At the LC-ωPBE-D3(BJ)/SMD//B3LYP-D4 level, the aqueous cleavage of the Si-O bond of Si(OH)3-OSi(OH)3 (a cluster model of SiO2) by water (helped by H2PO4⁻) (3 further explicit waters, etchant at 1 mol/L, associative path) (remark: this method missed its lab check) shows an overall free-energy barrier ΔG‡ (25 °C, largest climb from the reactants or any earlier minimum) of 64.6 kJ mol⁻¹ and a lg(k/s⁻¹) per bond from Eyring theory at 25 °C and c(etchant) = 1 mol/L of 1.5. According to PBE0-D3(BJ)/SMD//B3LYP-D4, the aqueous cleavage of the Ge-O bond of Ge(OH)3-OSiH3 (a cluster model of SiGe's oxide) by NH2OH (by its O) (3 additional explicit H₂O, etchant at 1 mol L⁻¹, associative reaction path) (remark: this method missed its lab check) has an overall free-energy barrier ΔG‡ (25 °C, largest climb from the reactants or any earlier minimum) of 58.5 kJ mol⁻¹ and a lg(k/s⁻¹) per bond from Eyring theory at 25 °C and c(etchant) = 1 mol/L of 2.6. According to LC-ωPBE-D3(BJ)/SMD//B3LYP-D4, the aqueous cleavage of the Ge-H bond of GeH(SiH3)2-H (a cluster model of SiGe) by HF2⁻ (3 further explicit waters, etchant at 1 mol/L, direct path with no adduct) (remark: this method missed its lab check; ωB97M-V's barriers for Ge and SiGe are far above those from measured etch rates) has an overall free-energy barrier ΔG‡ (25 °C, largest climb from the reactants or any earlier minimum) of 142.5 kJ mol⁻¹ and a lg(k/s⁻¹) per bond from Eyring theory at 25 °C and c(etchant) = 1 mol/L of -12.2. According to r²SCAN-D4/SMD//B3LYP-D4, the Si–N bond-breaking reaction between H2SO4 and Si(NHSiH3)2F-NHSiH3 (silicon nitride in the cluster approximation) under aqueous conditions (1 M pre-complexed etchant, +3 explicit H2O, associative route) (remark: this method missed its lab check; another path, with a much lower barrier, may be taken instead; ωB97M-V's Si-N barriers are far below those from measured etch rates) has an overall free-energy barrier ΔG‡ (25 °C, largest climb from the reactants or any earlier minimum) of 26.0 kJ mol⁻¹ and a decadic logarithm of the Eyring–Polanyi rate per bond in s⁻¹ at 25 °C with the pre-formed etchant complex at 1 mol dm⁻³ of 8.2. At the PBE0-D3(BJ)/SMD//B3LYP-D4 level, the cleavage of the B–O bond in the borosilicate glass model cluster B(OH)F–OSi(OH)3 by aqueous HF in the presence of H3O⁺ (associative mechanism, not the lowest pathway located, 3 additional explicit waters, preformed etchant complex at 1 mol/L) (remark: this method missed its lab check; rough, as a constrained structure stands in for a saddle) shows an overall free-energy barrier ΔG‡ (25 °C, largest climb from the reactants or any earlier minimum) of 48.0 kJ mol⁻¹. At the ωB97M-V/SMD//B3LYP-D4 level, the rupture of the Si–N linkage of Si(OH)F2–NHSiH3 (a molecular model of silicon nitride) on reaction with the F⁻ ion in water (3 additional explicit H₂O, etchant at 1 mol L⁻¹, associative reaction path) (remark: this method missed its lab check; ωB97M-V's Si-N barriers are far below those from measured etch rates) shows an activation free energy at 25 °C (largest rise from the reactants or any earlier minimum, on or off the pathway) of 59.3 kJ mol⁻¹, a lg(k/s⁻¹) per bond from Eyring theory at 25 °C and c(etchant) = 1 mol/L of 2.4 and an Eyring log(k2/M⁻¹ s⁻¹) per bond at 25 °C and infinite dilution of 5.3. According to ωB97M-V/SMD//B3LYP-D4, aq. HO2⁻ oxidation of SiH2(SiH3)-SiH3 (Si-Si bond, Si cluster model) (pathway other than the lowest located, oxidation via two or more elementary steps, 3 additional waters treated explicitly, 1 molar etchant) (remark: this method missed its lab check) has an overall free-energy barrier ΔG‡ (25 °C, largest climb from the reactants or any earlier minimum) of 59.5 kJ mol⁻¹. According to ωB97M-V/SMD//B3LYP-D4, the aqueous cleavage of the Si-N bond of Si(NHSiH3)2F-NHSiH3 (a cluster model of silicon nitride) by HCl (3 further explicit waters, etchant at 1 mol/L, its parts already together, associative path) (remark: this method missed its lab check; ωB97M-V's Si-N barriers are far below those from measured etch rates) has an activation free energy at 25 °C (largest rise from the reactants or any earlier minimum, on or off the pathway) of 85.7 kJ mol⁻¹ and a decadic logarithm of the Eyring–Polanyi rate per bond in s⁻¹ at 25 °C with the pre-formed etchant complex at 1 mol dm⁻³ of -2.2. According to ωB97M-V/C-PCM//B3LYP-D4, the rupture of the Si–N linkage of Si(NH2)3–NHSiH3 (a molecular model of silicon nitride) on reaction with the F⁻ ion in water (3 additional explicit H₂O, etchant at 1 mol L⁻¹, associative reaction path) (remark: this method missed its lab check; ωB97M-V's Si-N barriers are far below those from measured etch rates) has an overall free-energy barrier ΔG‡ (25 °C, largest climb from the reactants or any earlier minimum) of 94.1 kJ mol⁻¹ and a lg(k/s⁻¹) per bond from Eyring theory at 25 °C and c(etchant) = 1 mol/L of -3.7. According to r²SCAN-D4/SMD//B3LYP-D4, Ge-Ge scission by H2F3⁻(aq) (Ge model cluster: GeH2(GeH3)-GeH3) (3 additional explicit water molecules, 1 M etchant, direct pathway without an adduct, not the lowest path found) (remark: this method missed its lab check; ωB97M-V's barriers for Ge and SiGe are far above those from measured etch rates) has an overall free-energy barrier ΔG‡ (25 °C, largest climb from the reactants or any earlier minimum) of 147.2 kJ mol⁻¹. At the ωB97M-V/C-PCM//B3LYP-D4 level, the aqueous oxidation of the Si-Si bond of SiH2(OH)-SiH2CH3 (a cluster model of carbon-doped silicon) by H2O2 (3 extra explicit H2O, [etchant] = 1 M, multistep oxidation pathway) (remark: this method missed its lab check) shows an overall free-energy barrier ΔG‡ (25 °C, largest climb from the reactants or any earlier minimum) of 113.6 kJ mol⁻¹ and a lg(k/s⁻¹) per bond from Eyring theory at 25 °C and c(etchant) = 1 mol/L of -7.1. According to ωB97M-V/SMD//B3LYP-D4, the aqueous oxidation of the Si-Si bond of Si(OH)F-Si on an edge of a ten-atom cage cut from silicon and capped with H, as on a (100) face (a cluster model of silicon) by peracetic acid (3 extra explicit H2O, [etchant] = 1 M, multistep oxidation pathway) (remark: this method missed its lab check) has an overall free-energy barrier ΔG‡ (25 °C, largest climb from the reactants or any earlier minimum) of 67.7 kJ mol⁻¹, a lg(k/s⁻¹) per bond from Eyring theory at 25 °C and c(etchant) = 1 mol/L of 0.9 and an Eyring log(k2/M⁻¹ s⁻¹) per bond at 25 °C and infinite dilution of 0.9. According to r²SCAN-D4/SMD//B3LYP-D4, attack by H2O2, with retention of its O–O bond, that ruptures the Ta–O bond of a TaO(OH)2-OTaO(OH)2 cluster representing Ta2O5 in aqueous medium (explicit solvation by 3 further H2O, 1 mol dm⁻³ etchant, mechanism in which the metal first coordinates the new ligand) (remark: this method missed its lab check; the metal has fewer neighbors than in many solids, so may react far more easily than its film; the metal may hold too few waters; ωB97M-V's barriers on metals are below measured ones; forms with a further bridge, which can be much lower, were left out) has an overall free-energy barrier ΔG‡ (25 °C, largest climb from the reactants or any earlier minimum) of 59.8 kJ mol⁻¹ and a lg(k/s⁻¹) per bond from Eyring theory at 25 °C and c(etchant) = 1 mol/L of 2.3. At the ωB97M-V/C-PCM//B3LYP-D4 level, the oxidative attack of aqueous HO2⁻ on the Ge–Si bond of the Ge(SiH3)(OH)2–SiH3 cluster model of SiGe (2 extra explicit H2O, [etchant] = 1 M, multistep oxidation pathway) (remark: this method missed its lab check; another path, with a much lower barrier, may be taken instead; ωB97M-V's barriers for Ge and SiGe are far above those from measured etch rates) shows an overall free-energy barrier ΔG‡ (25 °C, largest climb from the reactants or any earlier minimum) of 43.7 kJ mol⁻¹ and a lg(k/s⁻¹) per bond from Eyring theory at 25 °C and c(etchant) = 1 mol/L of 5.1. According to r²SCAN-D4/SMD//B3LYP-D4, the aqueous cleavage of the Hf-O bond of Hf(OH)3-OTi(OH)3 (a cluster model of doped or mixed HfO2) by HF with H3O⁺ (3 additional explicit water molecules, 1 M preassociated etchant, incoming ligand binds to the metal first) (remark: this method missed its lab check; rough, as its top isn't a saddle; the metal has fewer neighbors than in many solids, so may react far more easily than its film; the metal may hold too few waters; ωB97M-V's barriers on metals are below measured ones; forms with a further bridge, which can be much lower, were left out) has an overall free-energy barrier ΔG‡ (25 °C, largest climb from the reactants or any earlier minimum) of 65.4 kJ mol⁻¹ and a decadic logarithm of the Eyring–Polanyi rate per bond in s⁻¹ at 25 °C with the pre-formed etchant complex at 1 mol dm⁻³ of 1.3. According to ωB97M-V/SMD//B3LYP-D4, neutral hydrolysis of the Si–O bond in the Sn silicate model cluster Si(OH)3-OSn(OH)3 in water (neat H₂O, 3 added explicit H₂O, associative route other than the lowest-lying one located) (remark: this method missed its lab check; the metal has fewer neighbors than in many solids, so may react far more easily than its film; the metal may hold too few waters; forms with a further bridge, which can be much lower, were left out) has an overall free-energy barrier ΔG‡ (25 °C, largest climb from the reactants or any earlier minimum) of 65.8 kJ mol⁻¹. At the LC-ωPBE-D3(BJ)/SMD//B3LYP-D4 level, the hydrolytic cleavage of the Si-Si bond of SiH2(OH)-SiH3 in liquid water (cluster model for Si) (direct mechanism in pure water, no adduct, 3 extra explicit H2O) (remark: this method missed its lab check) shows an overall free-energy barrier ΔG‡ (25 °C, largest climb from the reactants or any earlier minimum) of 117.7 kJ mol⁻¹ and a log10 of the per-bond transition state theory rate in s⁻¹ at 25 °C in pure H2O of -7.8. At the LC-ωPBE-D3(BJ)/SMD//B3LYP-D4 level, Si–H oxidation in Si(GeH3)F2–H (SiGe model cluster) by HO2⁻(aq) (pathway other than the lowest located, oxidation via two or more elementary steps, 3 additional waters treated explicitly, 1 molar etchant) (remark: this method missed its lab check; rough, as a constrained structure stands in for a saddle) shows an overall free-energy barrier ΔG‡ (25 °C, largest climb from the reactants or any earlier minimum) of 90.9 kJ mol⁻¹. At the LC-ωPBE-D3(BJ)/SMD//B3LYP-D4 level, OH⁻-mediated Sn–O bond scission in the SnO2 model cluster Sn(OH)3-OSn(OH)3 in water (hydrolysis in 1 M etchant with 6 extra explicit solvent waters) (remark: this method missed its lab check; rough, as its top isn't a saddle; the metal has fewer neighbors than in many solids, so may react far more easily than its film; the metal may hold too few waters; ωB97M-V's barriers on metals are below measured ones; forms with a further bridge, which can be much lower, were left out) shows an overall free-energy barrier ΔG‡ (25 °C, largest climb from the reactants or any earlier minimum) of 32.7 kJ mol⁻¹ and a lg(k/s⁻¹) per bond from Eyring theory at 25 °C and c(etchant) = 1 mol/L of 7.1. At the ωB97M-V/SMD//B3LYP-D4 level, acid hydrolysis of the Si–C bond in the SiCN cluster model Si(NH2)3-CH2SiH3 by aqueous H3O⁺ (3 additional explicit H₂O, etchant at 1 mol L⁻¹, associative reaction path) (remark: this method missed its lab check; probably overstates the barrier, as another protonated group would leave first) shows an overall free-energy barrier ΔG‡ (25 °C, largest climb from the reactants or any earlier minimum) of 142.6 kJ mol⁻¹, a lg(k/s⁻¹) per bond from Eyring theory at 25 °C and c(etchant) = 1 mol/L of -12.2 and an Eyring log(k2/M⁻¹ s⁻¹) per bond at 25 °C and infinite dilution of 3.4. At the PBE0-D3(BJ)/SMD//B3LYP-D4 level, H3PO4-mediated Si–N bond breaking with H3O⁺ participation in the Si(NH2)3-N(SiH3)2 cluster model of SiN_x in aqueous media (1 M pre-complexed etchant, +3 explicit H2O, associative route) (remark: this method missed its lab check; probably overstates the barrier, as another protonated group would leave first; ωB97M-V's Si-N barriers are far below those from measured etch rates) shows an overall free-energy barrier ΔG‡ (25 °C, largest climb from the reactants or any earlier minimum) of 48.4 kJ mol⁻¹ and a decadic logarithm of the Eyring–Polanyi rate per bond in s⁻¹ at 25 °C with the pre-formed etchant complex at 1 mol dm⁻³ of 4.3. At the DLPNO-CCSD(T)/CBS//B3LYP-D4 plus ωB97M-V/SMD solvation level, Ge-Ge scission by OH⁻(aq) (Ge model cluster: GeH2(GeH3)-GeH3) (3 more waters included explicitly, 1 mol dm⁻³ etchant, proceeds directly with no adduct) (remark: this method missed its lab check; ωB97M-V's barriers for Ge and SiGe are far above those from measured etch rates) shows an overall free-energy barrier ΔG‡ (25 °C, largest climb from the reactants or any earlier minimum) of 112.3 kJ mol⁻¹ and a lg(k/s⁻¹) per bond from Eyring theory at 25 °C and c(etchant) = 1 mol/L of -6.9. According to r²SCAN-D4/SMD//B3LYP-D4, HF-mediated Si–N bond breaking with H3O⁺ participation in the Si(NH2)F2-NHSiH3 cluster model of SiN_x in aqueous media (1 M pre-complexed etchant, +3 explicit H2O, associative route) (remark: this method missed its lab check; probably overstates the barrier, as another protonated group would leave first; ωB97M-V's Si-N barriers are far below those from measured etch rates) has an activation free energy at 25 °C (largest rise from the reactants or any earlier minimum, on or off the pathway) of 46.4 kJ mol⁻¹ and a decadic logarithm of the Eyring–Polanyi rate per bond in s⁻¹ at 25 °C with the pre-formed etchant complex at 1 mol dm⁻³ of 4.7. At the ωB97M-V/SMD//B3LYP-D4 level, the splitting by OH⁻ dissolved in water of the Si-Si bond between adjacent SiH2 units of the ring SiH2(SiH2)5 (a cluster standing in for amorphous silicon) (3 additional explicit H₂O, etchant at 1 mol L⁻¹, associative reaction path) (remark: this method missed its lab check) shows an overall free-energy barrier ΔG‡ (25 °C, largest climb from the reactants or any earlier minimum) of 52.5 kJ mol⁻¹, a lg(k/s⁻¹) per bond from Eyring theory at 25 °C and c(etchant) = 1 mol/L of 3.6 and an Eyring log(k2/M⁻¹ s⁻¹) per bond at 25 °C and infinite dilution of 3.6.